Calculated properties

| Compound | Space group | Method | Result |
|---|---|---|---|
| orthorhombic Rh₃BaGe₂ | Imma | GGA-PBEsol | E_f -0.7 eV atom⁻¹ |
| tetragonal In₂Ba₃O₅F₂ | I4/mmm | HSE | Nv*K* (electrons, HSE06) 1.2; smallest principal electron effective mass (HSE06) 0.27 mₑ; HSE06 conduction-band effective mass in the heavy-mass direction 0.95 mₑ; minimum vertical separation between the two lowest conduction bands near the CBM (HSE06) 1.06 eV; assured electron Fermi-surface complexity factor Nv*K* at the HSE06 level 1.2; assured conduction-band density of states effective mass at the HSE06 level 0.40 mₑ |